Relaxed structures from a DFT study of an ordered monolayer of the carboxylic acid C7HF5O2 (R-COOH → RCOO* + H*, R = pentafluorophenyl, H* on a surface anion) on bare anatase TiO2(101)

They can include metastable forms, forms that only their symmetry keeps from distorting, and reference structures, such as a clean host or a free molecule. Many lattices were held, and may come from another functional. Learned potentials proposed many of the starting structures, and made any amorphous part.

A slab (14 C, 10 F, 2 H, 84 O and 40 Ti atoms), relaxed in rev-vdW-DF2 with the first 30 atoms held:
150
Lattice="-7.5501 -10.2475 0 5.6626 -5.1237 0 0 0 42" pbc="T T F"
O -1.89 -13.846 1
O -3.777 -8.722 1
O -0.002 -8.722 1
O -1.89 -3.598 1
O 1.886 -3.598 1
O -3.777 -11.744 1.66
O -0.002 -11.744 1.66
O -1.889 -6.62 1.66
O 1.886 -6.62 1.66
O -0.002 -1.496 1.66
Ti -1.889 -12.252 1.878
Ti -3.776 -7.128 1.878
Ti -0.001 -7.128 1.878
Ti 3.774 -7.128 1.878
Ti 1.886 -2.004 1.878
Ti -1.89 -15.026 2.408
O -5.664 -10.288 2.402
O -1.889 -10.288 2.402
Ti -3.777 -9.903 2.408
Ti -0.002 -9.903 2.408
O -3.777 -5.164 2.402
O -0.002 -5.164 2.402
O 3.773 -5.164 2.402
Ti -1.89 -4.779 2.408
Ti 1.885 -4.779 2.408
O -1.889 -13.2 3.378
O -3.776 -8.077 3.378
O -0.002 -8.077 3.378
O -1.889 -2.953 3.378
O 1.886 -2.953 3.378
O -3.78 -10.339 4.485
O 0.003 -10.33 4.467
O -1.884 -5.214 4.481
O 1.884 -5.213 4.487
O -0.002 -0.088 4.477
Ti -1.896 -13.71 5.336
Ti -3.772 -8.602 5.327
Ti 0.005 -8.577 5.327
Ti -1.888 -3.463 5.322
Ti 1.882 -3.476 5.333
O -3.781 -13.298 5.397
O -5.661 -8.181 5.393
O -1.887 -8.176 5.395
O 1.889 -8.173 5.397
O -0.003 -3.051 5.399
O -5.665 -11.8 5.989
O -1.891 -11.803 5.968
Ti 0.001 -11.432 6.025
O -3.772 -6.68 5.977
O 0 -6.68 5.984
O 3.773 -6.68 5.986
Ti 0 -1.17 6.049
Ti -3.782 -11.436 6.078
Ti -1.891 -6.309 6.062
Ti 1.891 -6.301 6.085
O -1.904 -14.737 6.892
O -3.759 -9.624 6.894
O -0.001 -9.617 6.882
O -1.9 -4.497 6.886
O 1.895 -4.492 6.898
O -0.011 -11.831 7.983
O -0.003 -1.57 8.024
O -3.771 -11.834 8.065
O -1.87 -6.7 8.053
O 1.876 -6.701 8.052
Ti -3.765 -10.049 8.835
Ti 0.01 -10.005 8.818
Ti -1.892 -4.886 8.812
Ti -1.897 -15.148 8.865
O -5.658 -9.652 8.901
O -1.881 -9.623 8.946
O 1.884 -9.629 8.937
Ti 1.875 -4.923 8.862
O -0.007 -4.502 8.917
O 3.766 -4.515 8.969
O -1.893 -13.284 9.548
O -3.768 -8.143 9.495
Ti -5.656 -7.768 9.525
O -1.891 -3.007 9.491
O 1.882 -3.019 9.544
O 0.001 -8.161 9.584
Ti -0.002 -2.617 9.582
Ti -3.788 -12.906 9.696
Ti -1.892 -7.762 9.653
Ti 1.894 -7.75 9.687
O -0.002 -11.126 10.357
O -1.896 -5.919 10.436
O 1.85 -5.949 10.442
O 0.015 -0.841 10.43
O -3.755 -11.066 10.455
O -5.614 -8.208 11.494
O -0.063 -3.065 11.537
O -3.825 -13.273 11.647
O 2 -8.153 11.61
O -1.945 -8.107 11.625
Ti 0.041 -11.451 12.312
Ti -1.916 -6.265 12.338
Ti -3.778 -11.409 12.397
O -5.65 -11.095 12.486
O -1.876 -11.041 12.47
Ti 1.852 -6.36 12.47
O -3.769 -5.939 12.473
O -0.025 -5.936 12.469
O 3.754 -5.895 12.463
Ti 0.016 -1.177 12.462
O 0.018 -9.506 12.73
Ti -5.646 -9.07 13.077
Ti -0.044 -3.963 13.076
O -1.852 -14.724 13.19
Ti -1.81 -9.22 13.168
Ti 3.701 -4.107 13.241
O -3.762 -9.62 13.26
Ti 1.85 -9.112 13.265
O -1.906 -4.514 13.345
O 1.831 -4.467 13.273
O -0.002 -12.548 13.845
O -0.015 -2.336 13.923
O -3.673 -12.51 14.003
O -1.944 -7.419 13.996
O 1.839 -7.43 13.973
H -3.106 -12.537 14.842
H -2.327 -7.175 14.859
O -1.162 -9.785 15.006
O 1.114 -9.887 15.078
O 3.856 -4.662 15.143
C -0.046 -10.135 15.535
F -5.538 -9.758 15.661
C -2.673 -14.567 15.875
O -2.244 -13.406 16.008
F -3.961 -7.206 16.295
C -6.227 -10.667 16.418
C -0.063 -0.329 16.537
C -0.184 -10.929 16.79
F -4.154 -11.712 16.905
C -5.494 -11.684 17.009
C -5.021 -6.9 17.079
C -0.714 -1.347 17.24
F 3.61 -6.448 17.389
F -2.056 -9.62 17.494
C -1.26 -10.692 17.663
C 1.387 -2.434 17.718
C -0.003 -2.392 17.829
C -5.289 -7.753 18.144
F 2.085 -3.427 18.294
F -4.518 -8.835 18.373
F -0.646 -3.353 18.52
C -1.532 -11.524 18.742
C -0.72 -12.632 18.971
F -2.571 -11.27 19.56
F -0.987 -13.466 19.99
